Simulation summary

Compound & Functional & Remark & n-type barrier height [eV] & p-type barrier height [eV] \\
\hline
face-centered cubic Pt(110) contact to monoclinic LaTaO$_4$(100) & r2SCAN+rVV10 with HSE06 band edges & this method failed a lab check: a barrier's change between two metals on one substrate & 1.42 & 3.58 \\
1L-WS$_2$ supported on Pt(110) & r2SCAN+rVV10 with HSE06 band edges & this method failed a lab check: a barrier's change between two contacts, against spectra & 0.994 & 1.07 \\
CsCl-type HoRh(110) contact to hexagonal AlN(11$\bar{2}$0), fit 2 & r2SCAN+rVV10 with HSE06 band edges & this method failed a lab check: a barrier's change between two metals on one substrate; 4f levels left out & 2.45 & 3.19 \\
P63/mmc NiSb(0001) on P-3m1 MgBr2(0001) & r2SCAN+rVV10 with HSE06 band edges & this method failed a lab check: a barrier's change between two metals on one substrate & 0.347 & 5.11 \\